| formula | system | method | remark | result |
|---|---|---|---|---|
| substrate-free ZrO2 film 6 cation layers thick, cut parallel to the (001) plane of the monoclinic P21/c crystal | 2×1 in-plane supercell, bare slab, 2 Dy replacing Zr plus 1 O vacancy in a 54 Å² cell, dopants in the film's middle layers | one-shot HSE06 on r²SCAN+rVV10 orbitals and geometries | not checked against measurements; includes the doped film's leaving its phase | E_sol(Dy) per Dy, bixbyite Dy2O3 absorbed, monoclinic ZrO2 expelled 0.217 eV per Dy |
| freestanding (100)-oriented HfO2 thin film 6 cation layers thick, cut from the ferroelectric orthorhombic Pca2_1 phase | P ∥ c, bare 1×2 slab cell, 2 Dy-for-Hf substitution(s) and 1 O vacancy per 51 Å², dopants mid-film | r²SCAN+rVV10 | not checked against measurements; the doped film is only metastable; includes a rearrangement of a face | E_sol(Dy) per Dy, bixbyite Dy2O3 absorbed, monoclinic HfO2 expelled 0.716 eV per Dy; doping-induced change in vacuum-level offset (absolute value) 0.42 eV |